First-principles data

We ran PBEsol on HSE06 geometries on O<sub>i</sub>-Ta<sub>Zr</sub> in m-zirconium(IV) oxide (charge 0, spin 1/2, about C1 symmetry, nucleus: Zr with 8 O at 2.08 to 2.36 Å, 2.11 Å from the atom with the most spin) (remark: this charge is never the stable one; the isotropic part is numerically unsure by about 3 MHz; the isotropic part lacks core polarization) and found that its isotropic ⁹¹Zr hyperfine coupling a is 13.1 MHz.
When Sc<sub>Hf</sub> in hafnium zirconate (HfZrO<sub>4</sub>) (space group #7) (polar orthorhombic phase, Hf and Zr in alternate (001) planes, charge 0, spin 1/2, about C1 symmetry, nucleus: Zr with 7 O at 2.02 to 2.27 Å, 2.27 Å from the atom with the most spin) is calculated with r²SCAN on HSE06 geometries (remark: a lower, rearranged state exists; the isotropic part is numerically unsure by about 3 MHz; the isotropic part lacks core polarization; in a test radical the isotropic part was over 25% off the all-electron value), the isotropic ⁹¹Zr hyperfine coupling a is 7.32 MHz.